IrRhSn₄ (P4/mmm); DFT (LDA); mean density of states in a window of roughly ±0.2 eV centred on EF 0.413 states/eV per atom
AgIrCu₂Al₂ (Fmm2), on the lattice of RuIrCu2Al2; optB88-vdW; theoretical band gap 0.00 eV
C₄S₆ (P2₁/c), at 3 GPa; r2SCAN+D4 (remark: doubtful); electron band mass 0.99 m0
La₂Ru₂GaSi (P4mm); DFT-PBEsol; ΔHf -0.64 eV/atom
Sc4Mn2Fe2Si3Ge (Pm), +3% biaxial strain in the (010) plane; PBEsol+DMFT; largest local d moment surviving at long times in the paramagnet 2.918 Bohr magnetons; largest instantaneous d-shell moment m_inst 3.245 Bohr magnetons
W₂MoS₄Se₂ (P-6m2); GFN1-xTB (tight binding) (remark: doubtful: it relaxed to a cell whose proportions differ from the given one's by over 8%); cell volume per atom 18.1 Å³/atom
Hf₂Pt₂Co₂ZnGa (P-4m2); PBEsol+DMFT; theoretical band gap 0.00 eV
MnMo₇ (P4/mmm), +0.8% biaxial strain in the (100) plane; DFT (r2SCAN); theoretical band gap 0.00 eV
FePd₈ (I4/mmm), spins alternating (101) planes; DFT (r2SCAN); mean density of states in a window of roughly ±0.4 eV centred on EF 1.081 states/eV per atom; highest spin moment of any atom 3.605 Bohr magnetons; energy relative to the ferromagnetically initialized state 186.6 meV per Fe atom
TiCu₃ (Pm-3m), on the lattice of TiPd3; DFT-PBEsol; theoretical band gap 0.00 eV
Sr4Cr3O10 (I4/mmm), +1.6% biaxial strain in the (001) plane; DFT-PBEsol (remark: not the ground state); mean density of states in a window of roughly ±0.4 eV centred on EF 0.478 states/eV per atom; spin polarisation in the vicinity of the Fermi level 88.52 %; highest spin moment of any atom 1.873 Bohr magnetons; energy relative to the unstrained structure 3.520 meV/atom; half-trace of the in-plane stress tensor (compression negative) 2.542 GPa
NiAg₂Cu₃Sn₆ (P3m1); rSCAN; mean density of states in a window of roughly ±0.4 eV centred on EF 0.362 states/eV per atom
LiAu₂Al (Fm-3m), on the lattice of ZrAu2Al; hybrid DFT (HSE06); theoretical band gap 0.00 eV
epsilon1-Cu₃Ge (Pmmn), +0.8% uniaxial strain along [010]; DFT-PBEsol; cell volume per atom 12.3 Å³/atom
Sr2HgAsSb (Cmc21); DFT-PBEsol; theoretical band gap 0.00 eV
Ta₂CrRu (P4/mmm); optB86b-vdW; mean density of states in a window of roughly ±0.2 eV centred on EF 0.373 states/eV per atom; mean Fermi velocity ⟨vF⟩ 3.793 10⁵ m/s